DFT results

* ZrRu3B2 (P6/mmm): r2SCAN meta-GGA mean atomic volume 12.6 Å³/atom
* orthorhombic Mg2Pd2Al (Immm, no. 71): r2SCAN meta-GGA ΔHf -0.65 eV per atom
* orthorhombic BaPd4As2 (Cmmm, no. 65): r2SCAN meta-GGA number of electrons in occupied 4p states per As atom 3.8, barycentre of the filled part of the As 4p band referenced to the Fermi energy -3.67 eV
* rhombohedral Rb2AgPu3O12 (R-3m, no. 166): r2SCAN meta-GGA volume magnetization μ0M 0.037 T
* orthorhombic Sr2NiRhGa4 (Amm2, no. 38): r2SCAN meta-GGA wavelength of the reflectance dip 410 nm, reflectivity at the dip wavelength 36 %
* tetragonal YFe2Si2B (P4/mmm, no. 123): r2SCAN meta-GGA main component Vzz of the EFG tensor at Y -5.46 ×10²¹ V/m², EFG asymmetry (Y) 0.00, main component Vzz of the EFG tensor at Fe 3.39 ×10²¹ V/m², EFG asymmetry (Fe) 0.52, main component Vzz of the EFG tensor at Si 1.72 ×10²¹ V/m², EFG asymmetry (Si) 0.00
* cubic K2TlCuF6 (Fm-3m, no. 225): r2SCAN meta-GGA N(EF) including spin-orbit coupling 0.04 per eV per atom
* NaBaPdH3 (P63/mmc): r2SCAN meta-GGA hole effective mass mh* in the (001) plane 0.76 m₀, c-axis hole effective mass 1.4 m₀
* rhombohedral Hf2CuAl3 (R-3m, no. 166): r2SCAN meta-GGA volume magnetization μ0M 0.073 T, spin polarisation P(EF) -17 %
* monoclinic Sc3Zn4Ge4 (C2/m, no. 12): r2SCAN meta-GGA wavelength of the reflectance dip 610 nm, reflectivity at the dip wavelength 52 %
* hexagonal Zr2Fe3Ga (P63/mmc, no. 194): r2SCAN meta-GGA bulk modulus K 134 GPa
* RbK2Sn2Cl7 (Imm2): r2SCAN+rVV10 ⟨q_Bader⟩(Rb) 0.90 e, ⟨q_Bader⟩(K) 0.85 e, ⟨q_Bader⟩(Sn) 1.29 e, ⟨q_Bader⟩(Cl) -0.74 e
* rhombohedral Sc4Ni2CuGa (R-3m, no. 166): r2SCAN meta-GGA wavelength of the reflectance dip 620 nm, reflectivity at the dip wavelength 33 %
* triclinic C15H14N4O4 (P-1, no. 2): r2SCAN+rVV10 energy separation between the two highest valence bands 0.22 eV
* orthorhombic Y3InS6 (Cmc21, no. 36): r2SCAN meta-GGA ΔHf -1.99 eV per atom
* orthorhombic Cs2MnSiO4 (Cmc21, no. 36): HSE06 hybrid DFT maximum magnitude of the atomic-sphere moment μ(Mn) 3.99 Bohr magnetons